DFT results

GGA-PBEsol run on trigonal Ba3Mg2Cu2Bi4 (No. 164), -1% biaxial strain in the (0001) plane finished: calculated band gap = 0.0 eV
HSE06 hybrid DFT run on spinel ZnGa2O4, +1.6% uniaxial strain along [001] finished: calculated band gap = 4.3 eV
r2SCAN meta-GGA run on Ta7Co6 (R-3m), -1% biaxial strain in the (0001) plane finished: strain normal to the (0001) plane = 0.761 %
r2SCAN meta-GGA run on chalcopyrite-type CuPN2, +1.6% biaxial strain in the (100) plane, other dimensions held finished: energy relative to the unstrained cell = 7.099 meV/atom, mean in-plane stress, positive in tension = 7.794 GPa